Simulation summary

Compound & Symmetry & Case & Functional & Remark & Result \\
\hline
BaAl2C2 & P-3m1 & - & DFT-r2SCAN & - & formation enthalpy -0.08 eV/atom \\
Cs2LiAlAs2 & Ibam & (010) surface & band alignment in G0W0 (on r2SCAN's bands) & - & ionization energy (G0W0) 2.35 eV; G0W0 electron affinity of the most stable surface -0.27 eV \\
Zr2Co3Al & P4332 & - & DFT-r2SCAN & - & mass per unit volume 7.29 g/cm3; ΔE vs. competing phases 118 meV per atom; E_coh per atom 5.19 eV/atom; D(E_F) 0.80 per eV per atom \\
LiNd3CuHf(SO4)4(TeO3)4 & P1 & - & r2SCAN+U & - & modulus of rigidity 20 GPa; Young's modulus 52 GPa \\
CaPdO2(102) & P4/mmm & - & r2SCAN+rVV10 & perhaps lowered by a distortion & specific surface energy 1.24 J m⁻² \\
SrFe7Sc15InS32 & R3m & - & DFT-r2SCAN & - & largest atomic magnetic moment 3.36 μB; magnetic polarization J 0.04 T; energy of the lowest non-ferromagnetic order relative to the ferromagnetic state -18 meV per magnetic atom \\
CsLa7Ge3Te5 & P21/m & - & DFT-r2SCAN & - & formation enthalpy -1.56 eV/atom \\
TaOI3 & P63/mcm & - & r2SCAN+rVV10 & - & mass per unit volume 5.12 g/cm3; ΔE vs. competing phases 62 meV per atom; E_coh per atom 4.31 eV/atom \\
Ti8O15 & C2/m & - & DFT-r2SCAN & - & net magnetic moment μ 0.02 Bohr magnetons per atom \\
Cs3SeS4 & P-1 & - & r2SCAN+rVV10 & - & mass per unit volume 3.48 g/cm3; ΔE vs. competing phases 39 meV per atom; E_coh per atom 3.10 eV/atom \\
MgIn2Se4 & Imma & - & r2SCAN+rVV10 & - & mass per unit volume 5.31 g/cm3; ΔE vs. competing phases 10 meV per atom; E_coh per atom 3.46 eV/atom \\
HfCu2As2 & P-3m1 & - & DFT-r2SCAN & - & volume per atom 16.9 Å³ per atom \\
PdSb2(PO4)2(P2O7)2 & R-3 & - & DFT-HSE06 & - & calculated minimum direct band gap 1.15 eV; calculated E_g^SOC 1.04 eV \\
VMo3C3 & Pm-3m & - & DFT-r2SCAN & - & B_0 323 GPa \\
Sc2Zr2Tl2C3 & R-3m & - & DFT-r2SCAN & - & formation enthalpy -0.71 eV/atom \\
HgOS & P63 & - & HSEsol & - & calculated minimum direct band gap 1.23 eV; mass per unit volume 7.39 g/cm3; ΔE vs. competing phases 39 meV per atom \\
BaIr2Ga4Ge & I4/mcm & - & DFT-r2SCAN & - & calculated VBM–CBM gap 0.00 eV \\
K2PdSi5S12 & C2/m & - & DFT-r2SCAN & - & mass per unit volume 2.10 g/cm3; ΔE vs. competing phases 46 meV per atom; E_coh per atom 4.10 eV/atom \\
MnNi3Pt4 & I4/mmm & - & DFT-r2SCAN & - & volume per atom 13.5 Å³ per atom \\
Cu18Au6TlTe & Pmmm & - & DFT-r2SCAN & - & formation enthalpy -0.03 eV/atom \\
B-type Nd2O3 & C2/m & (40-1) surface & r2SCAN+U & - & specific surface energy 1.02 J m⁻² \\
Na11Zr24N36 & Pmmm & H interstitial defect & DFT-r2SCAN & - & binding energy of a single interstitial H atom 1.89 eV; volume occupied by a single inserted H atom 1.8 Å^3; difference in total cell magnetic moment (with minus without one interstitial H atom) 0.00 μB \\
Al3V3O8 & R-3m & species: O2 & DFT-r2SCAN & - & O2 release energy 9.18 eV per molecule; relative mass loss Δm/m_0 for the first O2 release step 13.8 % \\
spinel CdAl2S4 & Fd-3m & - & G₀W₀@r2SCAN (with r2SCAN's spin-orbit coupling added) & - & calculated direct QP gap (G₀W₀+SOC) 4.09 eV; calculated G0W0+SOC direct–fundamental gap difference 0.00 eV \\
CsCl-type MgRh(310) & - & - & DFT-r2SCAN & - & WF 3.83 eV \\
Ni6V2O9(21-1) & P-1 & - & DFT-r2SCAN & - & specific surface energy 1.18 J m⁻² \\
Zr15Ag2Hg2Sb & P42/m & neutral Zr monovacancy & r2SCAN+rVV10 & - & vacancy-induced Δμ_tot 0.00 μB \\
Ir2TaO6 & P42/mnm & - & DFT-r2SCAN & - & B_0 280 GPa \\
Tl3In2AlSe6 & I4/mcm & - & DFT-HSE06 & - & calculated minimum direct band gap 1.06 eV; calculated E_g^SOC 0.86 eV \\
Cs2W3O8F4 & C2 & - & DFT-r2SCAN & - & modulus of rigidity 18 GPa; Young's modulus 45 GPa \\
K2ZnZrSe3S & Cm & - & r2SCAN+rVV10 & - & mass per unit volume 4.13 g/cm3; ΔE vs. competing phases 28 meV per atom; E_coh per atom 4.00 eV/atom \\
ScZr17Cu6Ga2Si28S3 & Amm2 & - & DFT (LDA) & - & formation enthalpy -0.81 eV/atom \\